{"formula": "gaseous CuF2", "case": "name: copper difluoride", "xc": "r2SCAN-D4//ωB97X-D3(BJ)", "remark": "not checked against measurements; a ground state's spin is unsure; an electronic state is unsure", "adiabatic ionization energy [eV]": 12.24}
{"formula": "In-Ga-Zn oxide (amorphous, 10:1:1 metal atomic ratio)", "case": "In atom (with a share of the trapped electrons; neighbours O at 2.03, 2.15, 2.16 and 2.29 Å; nearest metal In at 3.01 Å; 1.93 Å from the defect) at an O vacancy (charge 0; the missing O was bonded to 4 In; nearest metals In at 1.9 Å, In at 2.1 Å, In at 2.3 Å, In at 2.3 Å and In at 3.4 Å)", "xc": "r2SCAN", "remark": "such values missed their lab check, which had only other elements; a learned potential made the glass", "quadrupole coupling C_Q of ¹¹⁵In [MHz]": -162, "field-gradient asymmetry η": 0.60}
{"formula": "In-Zn-O in the amorphous phase (In:Zn at. ratio 2:1)", "case": "O atom (bonded to 2 In and 1 Zn; 2.77 Å from the defect) at an O vacancy holding one H (charge -1; as H on metal; the missing O was bonded to 3 In and 1 Zn; nearest metals In at 1.8 Å, In at 2.0 Å, Zn at 2.1 Å, In at 3.2 Å and In at 3.4 Å)", "xc": "r2SCAN", "remark": "such values missed their lab check; a learned potential made the glass; it may ionize in a larger cell; metals trap two of the electrons, and in HSE06 such forms are almost never as stable as charge +1; includes a lasting rearrangement of the glass", "quadrupole coupling C_Q of ¹⁷O [MHz]": 4.95, "field-gradient asymmetry η": 0.45}
{"formula": "alpha-quartz SiO2", "sg": "P3221", "case": "As on Si's site next to interstitial H, net spin 1 μB at charge +1 and 0 μB at charge 0, in a metastable form at charge 0", "xc": "HISS", "remark": "one charge is never the lowest (negative U); such values missed their lab check", "vertical emission energy if radiative (electron capture at charge +1) [eV]": 4.17, "vertical photoionization energy (electron release from charge 0) [eV]": 7.90, "vertical emission energy if radiative (hole capture at charge 0) [eV]": 1.07, "vertical photoionization energy (hole release from charge +1) [eV]": 4.80}
{"formula": "the gas-phase dissociation Zr(vinyl)(OMe)3 → Zr(OMe)3 + C2H3", "xc": "B2GP-PLYP-D3(BJ)//ωB97X-D3(BJ)", "remark": "not checked against measurements", "bond dissociation energy at 0 K [eV]": 3.47}
{"formula": "adsorbate-free (111) surface of CoSi₂ with Si/Co/Si as its top three atomic layers", "case": "Co atom (bonded to 7 C, and to Si of the surface) of intact adsorbed CoCp(CO)2, coverage = 0.91/nm2", "xc": "r2SCAN ΔSCF on r2SCAN+rVV10 geometries", "remark": "its lab check passed, but had no case like this; partly dissociated, with a bond stretched by over 18%; its calibration, in a metal, may not carry over; less sure for a transition metal in a compound", "core-level Co 2p3/2 binding energy (from the Fermi level, calibrated to one measured line) [eV]": 779.62}
{"formula": "amorphous Al₂O₃ with a surface OH density of 7.2 nm⁻²", "case": "C atom (bonded to 3 H and N; one of 6 alike) of intact adsorbed Al(NMe2)3, coverage = 0.90/nm2", "xc": "HSE06 ΔSCF on r2SCAN+rVV10 geometries", "remark": "its lab check passed, but had no case like this; one small patch, and a learned potential made the glass; the surface is metastable, as it has a lower form; at best metastable, as a reacted form is lower; a bond of the surface opens", "core-level C 1s binding energy (from the vacuum level of the adsorbate-free surface, calibrated to one measured line) [eV]": 290.73}
{"formula": "gas-phase dissociative ionization e⁻ + BCl(OiPr) → BCl + OiPr⁺ (rearranged) + 2 e⁻", "xc": "PBE0-D3(BJ)//ωB97X-D3(BJ)", "remark": "not checked against measurements", "thermochemical threshold energy at 0 K [eV]": 10.03}
{"formula": "neutral Kr atom interacting with a neutral Te atom in vacuum", "case": "lowest-lying state found, unrestricted orbitals", "xc": "scalar-relativistic r2SCAN", "expectation value of S² (0.3 Å apart)": 6.03, "expectation value of S² (0.35 Å apart)": 6.02, "expectation value of S² (0.4 Å apart)": 2.00, "expectation value of S² (0.45 Å apart)": 6.01, "expectation value of S² (0.5 Å apart)": 6.01, "expectation value of S² (0.6 Å apart)": 6.01}
{"formula": "a-InGaZnO₄ (cooling rate 3 K/ps)", "case": "O atom (bonded to 2 Ga and 2 Zn; 3.33 Å from the defect) at an O vacancy holding one H (charge -1; as H on metal; the missing O was bonded to 1 In and 2 Ga; nearest metals Ga at 1.6 Å, In at 1.6 Å, Ga at 2.2 Å, In at 3.1 Å and Ga at 3.6 Å)", "xc": "r2SCAN", "remark": "not checked against measurements; a learned potential made the glass; metals trap two of the electrons, and in HSE06 such forms are almost never as stable as charge +1; without the cell's charged background, about 0.2 eV higher per unit of positive charge; with the core hole its sign may differ", "initial-state O 1s binding-energy shift (relative to its element's mean in the defect-free film) [eV]": 0.49, "initial-state O 1s binding-energy shift (relative to the same atom without the defect) [eV]": -0.34}
{"formula": "β-Si3N4", "sg": "P63/m", "case": "vacancy of Si, charge -1, spin 1/2, about C1 symmetry, nucleus: Si with 4 N at 1.69 to 1.74 Å, 1.69 Å from the atom with the most spin", "xc": "r2SCAN on HSE06 geometries", "remark": "the isotropic part lacks core polarization", "isotropic ²⁹Si hyperfine coupling a [MHz]": 25.4, "axial ²⁹Si hyperfine coupling b (A∥ = a + 2b) [MHz]": -2.39}
{"formula": "the gas-phase dissociation In(allyl)Me → InMe + allyl", "xc": "PBE0-D3(BJ)//ωB97X-D3(BJ)", "remark": "not checked against measurements", "bond dissociation energy at 0 K [eV]": 0.54}
{"formula": "reaction 1/2 [RhCl(PF3)2]2(g) + 3/2 Al(C2H5)3(g) → RhAl(s) + 1/2 Al(C2H5)Cl2(g) + 2 PF3(g) + 2 C2H4(g) + 2 C2H6(g)", "xc": "RPBE//rev-vdW-DF2", "remark": "this method missed its lab check, putting depositions too far uphill", "electronic reaction energy [eV]": -2.41, "reaction free energy with each gas at 1 bar (200 °C) [eV]": -5.59, "reaction free energy with each gas at 1 bar (300 °C) [eV]": -6.20, "reaction free energy with each gas at 1 bar (400 °C) [eV]": -6.80}
{"formula": "bare Cu(111)", "case": "surface Cu atom (bonded to 9 Cu, and to Mo of the adsorbate; 0.2 Å below the adsorbate-free surface's top heavy atom) beside intact adsorbed MoCl5, coverage 1.14 per nm²", "xc": "PBEsol ΔSCF on r2SCAN+rVV10 geometries", "remark": "its lab check passed, but had no case like this; may include a change of magnetic state", "core-level Cu 2p3/2 binding energy (from the Fermi level, calibrated to one measured line) [eV]": 932.85, "core-level Cu 2p3/2 binding-energy shift (relative to the substrate's own line) [eV]": 0.03}
{"formula": "bare AlN(10-10)", "case": "ordered monolayer of the thiol C8H18S (R-SH → RS* + H*, R = octyl, H* on a surface anion), 2.59 molecules per nm², 2 per cell", "xc": "rev-vdW-DF2", "number of gauche bonds in the tails [per cell]": 0, "mean number of bonds to the surface [per molecule]": 2, "mean bond length from the molecule's S to the surface's Al [Å]": 2.49}
{"formula": "Si2N2O", "sg": "Cmc21", "case": "C on N's site next to interstitial H, charge -1, spin 1/2, about C1 symmetry", "xc": "r2SCAN on HSE06 geometries", "remark": "this charge is never the stable one", "net spin on all the C atoms [electrons]": 0.35, "net spin on all the H atoms [electrons]": 0.35, "net spin on all the N atoms [electrons]": 0.09, "net spin on all the O atoms [electrons]": 0.08, "net spin on all the Si atoms [electrons]": 0.12}
{"formula": "CaPd₅", "sg": "P6/mmm", "xc": "r2SCAN+SOC", "remark": "not checked against measurements", "Fermi surface area summed over both spins [Å⁻²]": 31.1, "mean Fermi velocity [×10⁵ m/s]": 4.72, "density of states at the Fermi level [states/(eV atom)]": 0.871}
{"formula": "gas-phase dissociative electron attachment e⁻ + GeMe3(SMe) → GeMe3 + SMe⁻", "xc": "PBE0-D3(BJ)//ωB97X-D3(BJ)", "remark": "not checked against measurements", "thermochemical threshold energy at 0 K [eV]": 1.63}
{"formula": "zinc(II) oxide", "case": "Ti substitutional on Zn, lowest formation energy configuration for each q", "xc": "HSE06", "remark": "not checked against measurements", "relaxation volume (charge +2, Fermi level at the valence band top) [Å³]": 7.7, "relaxation volume (charge +2, Fermi level at the conduction band bottom) [Å³]": 12.8, "slope of the formation energy with tensile biaxial strain in the (001) plane (charge +2, Fermi level at the valence band top) [meV/%]": -111, "slope of the formation energy with tensile strain under uniaxial stress along [100] (charge +2, Fermi level at the valence band top) [meV/%]": -31}
{"formula": "MgCl₂(101̄4) slab", "case": "reaction Mg* + 2 Cl* + 2 HNMe2(g) → Mg vacancy + Mg(NMe2)2(g) + 2 HCl(g) at a top Mg atom (originally bonded to 5 Cl), A = 1.56 nm² per surface cell", "xc": "rev-vdW-DF2//r2SCAN+rVV10", "remark": "r2SCAN+rVV10 missed its lab check on which materials etch", "overall reaction energy per atom removed [eV]": 6.15}
{"formula": "planar-constrained hexagonal h-GaN with 33.3% of the cations replaced by Sc", "case": "ε_xx = ε_yy = +1% referred to the wurtzite phase's (0001) plane, one SQS realization, Ga₃₂Sc₁₆N₄₈", "xc": "r2SCAN+rVV10", "volume per cation site [Å³]": 22.86, "c/a ratio": 1.427, "mean in-plane stress (positive if tensile) [GPa]": -15.0}
{"formula": "aqueous conversion of [Pb(C2H4O7P2)(H2O)]²⁻ (distorted pyramidal, with the ion at the apex, singlet, ligand bound by 3 phosphoryl O, protonated at alcohol O) to [Pb(C2H4O7P2)(H2O)2]²⁻ (seesaw, singlet, ligand bound by 2 phosphoryl O, protonated at alcohol O)", "case": "balanced by liquid water; ligand, in any protonation state: 1-hydroxyethane-1,1-diphosphonate", "xc": "ωB97M-V/SMD//B3LYP-D4 with no outer waters", "remark": "not checked against measurements", "standard Gibbs energy change at 25 °C [kJ/mol]": 12.4}
{"formula": "intralayer Cr interstitial in free-standing monolayer 2H-MoTe₂", "xc": "HSE06", "most stable charge with Fermi level in mid gap [e]": 0.00, "highest stable charge [e]": 1, "lowest stable charge [e]": -1}
{"formula": "Si(110) slab with H atoms on the remaining surface sites", "case": "band of the bend of SiH bonded to three Si (the lower in wavenumber of 2 such; one mode per cell) at the reacting site before the step SiH3CH3(g) → SiH2CH3* + H* (at two bonded surface atoms (bare Si and bare Si)), A_cell = 1.3 nm²", "xc": "rev-vdW-DF2", "harmonic wavenumber [cm-1]": 568}